## PbFeO3 [Pm-3m]
r2SCAN results
formation energy: -1.3 eV per atom

## Co2CsO4 [I-4]
r2SCAN results
formation energy: -1.3 eV per atom

## SiBO3F [R3]
r2SCAN+rVV10 results
formation energy: -2.9 eV per atom

## Tl2Cu3O2(SO4)2 [P-1]
r2SCAN+rVV10 results
formation energy: -1.1 eV per atom

## Mn2NaF5 [P-42m]
r2SCAN results
formation energy: -2.6 eV per atom

## KCu4Se3 [P4/mmm]
r2SCAN results
formation energy: -0.5 eV per atom

## Cu2Li2O3 [Immm]
HSE06 results
formation energy: -1.2 eV per atom

## FeMoNb4B2 [I4/mcm]
r2SCAN results
formation energy: -0.4 eV per atom

## AgSr [Pm-3m]
r2SCAN results
formation energy: -0.2 eV per atom

## zinc manganite [Fddd]
r2SCAN results
formation energy: -2.0 eV per atom
measured: ZnMn2O4 (hetaerolite, I41/amd): formation enthalpy = -1337 kJ/mol (298.15 K)

## vanadium triiodide [P63/mcm]
r2SCAN+rVV10 results
formation energy: -0.7 eV per atom
measured: VI3 (phase not stated): formation enthalpy = -280.5 kJ/mol (298 K)

## CrWO3F3 [P1]
r2SCAN+U results
formation energy: -2.5 eV per atom